- PdRu2Hf3, slab cut parallel to the (101) plane, ~12 Å slab cut parallel to {310} of the cubic parent structure, with Co occupying the outermost Ru sites: DFT (PBEsol) electron work function 3.96 eV
- (101)-oriented In4Sc4Y5 surface [I4/m], d_slab = 13.2 Å: r2SCAN+D3(BJ) electron work function 3.15 eV
- (110)-oriented Ga5YLa4 surface [P4/mmm], d_slab = 5.2 Å: AM05 electron work function 2.18 eV
- (001)-oriented SnIrY surface [Pnma], d_slab = 15.9 Å: HSE12s electron work function 3.37 eV
- Ta2Te2Se, v_Se^{0} defect in a sheet, 30 atoms per supercell: DFT (PBEsol) (remark: doubtful) electron work function 4.69 eV